With HSE06 (relaxed in HSE06) + transition-state theory with r2SCAN prefactors, we obtain for interstitial O in amorphous InGaZnO4 of low density (4.75 g/cm³) (mean over sites) (remark: a learned potential made the glass; not checked against measurements; a lower hop is often missed) a log10 of the excess O²⁻ hopping rate in s⁻¹ over the lowest barrier, charge state -2, at 100 °C of 3.1, a log10 of the excess O²⁻ hopping rate in s⁻¹ over the lowest barrier, charge state -2, at 250 °C of 5.9 and a log10 of the excess O²⁻ hopping rate in s⁻¹ over the lowest barrier, charge state -2, at 400 °C of 7.5. Calculations on the insertion TaBr$_{5}$(g) + SiHCl(g) → Ta(SiHBrCl)Br$_{4}$(g) with ωB97X-D3(BJ) (remark: the bond is only partly broken in the product) yield a Hirshfeld (stockholder) charge of tantalum in the product of 0.36 e and a Hirshfeld (stockholder) charge of silicon in the product of 0.18 e. Calculations on the Sb–Zn complex (Sb$_{Si}$–Zn$_{Si}$) in diamond cubic Si (spin state with total moment 1 μB for defect charge 0 and 0 μB for defect charge -1) with HSE06 + one-dimensional multiphonon theory (remark: the carrier changes its orbital on the way; from an extrapolated curve; other routes probably dominate; such values missed their lab check badly, and real capture can be far faster) yield an electron capture cross section by direct multiphonon emission at 300 K for the defect in charge state 0 of 1e-23 cm², an electron capture cross section by direct multiphonon emission at 450 K for the defect in charge state 0 of 7.2e-22 cm², a C$_{n}$ (300 K, direct multiphonon capture, defect charge q = 0 before capture) of 2.1e-16 cm³/s and an activation energy of the electron capture cross-section near 300 K, charge state 0 of 0.28 eV. With r²SCAN, we obtain for interstitial H in amorphous Sn-Zn oxide (Sn:Zn = 1:1) (charge +1, as a hydroxyl whose O is bonded to Zn at 1.98 Å, Zn at 2.00 Å, Zn at 2.11 Å, with the next O 1.87 Å from H) (remark: a learned potential made the glass; this method's wavenumbers just missed their lab check) an O-H stretching frequency in the harmonic approximation of 3387 cm-1, an interatomic distance of the O–H bond of 0.983 Å and a Bader charge of the hydrogen atom of 0.61 e. Calculations on the Al–C complex (Al$_{Zr}$–C$_{O}$) in HfZrO$_{4}$ (Pc) (polar orthorhombic phase, Hf and Zr in alternate (001) planes, charge +3, at a 3-fold site of O, C1 symmetry, local vibrational mode: the 2nd highest of 3, an asymmetric O-C-O stretch) with r²SCAN yield a fraction of the mode's kinetic energy localized on the defect's C atom of 0.67, a mode kinetic energy fraction on O at 1.31 Å from the defect's C of 0.23 and a mode kinetic energy fraction on O at 1.29 Å from the defect's C of 0.09. With HSE06 ΔSCF on r2SCAN+rVV10 geometries, we obtain for a surface In atom (bonded to 5 O, and to O of the adsorbate; 1.4 Å below the adsorbate-free surface's top heavy atom; one of 2 alike) beside reacted hexafluoroacetylacetone (enol) (split into C5HF6O2 (on In) and H (on O)) on hydroxylated (111)-oriented slab of bixbyite In$_{2}$O$_{3}$ with 3.4 bridged OH groups per nm² (θ = 0.56 nm⁻²) (remark: its lab check passed, but had no case like this; its calibration, in a metal, may not carry over; other products may be lower) a BE(In 3d5/2) relative to E$_{vac}$ of the surface prior to adsorption (single-line experimental calibration) of 448.57 eV. Calculations on a wurtzite AlN(0001) thin-film capacitor with its top and bottom Pt(111) electrodes shorted together (8 cation planes thick, fcc Pt strained to fit the film, single domain, with 1/3 F added for each outermost cation at its top interface, polarized away from the top interface) with PBEsol with a finer k-mesh on r2SCAN+rVV10 geometries (remark: the same calculation in HSE06 missed its lab check; an interface reacted) yield an electron Schottky barrier height with polarization pointing away from the interface of 2.58 eV, an E$_{C}$ − E$_{F}$ at the interface that the polarisation points towards of 3.04 eV, a φ$_{Bp}$ at the interface where P points from the electrode into the film of 1.65 eV and a hole barrier height for polarization directed toward the interface of 1.20 eV. Calculations on a Zn atom (neighbours O at 1.87, 1.92, 2.03 and 2.48 Å; nearest metal In at 2.77 Å; 2.54 Å from the defect) at an O vacancy (charge +2; the missing O was bonded to 4 Zn; nearest metals Zn at 2.2 Å, Zn at 2.4 Å, Zn at 2.5 Å, Zn at 2.8 Å and Zn at 3.5 Å) in indium zinc oxide (amorphous, 1 In per 3 Zn) with r²SCAN (remark: such values missed their lab check; a learned potential made the glass; the sign means little, as η is near 1) yield a C_Q(⁶⁷Zn) of 39.6 MHz and an EFG asymmetry parameter η of 0.85.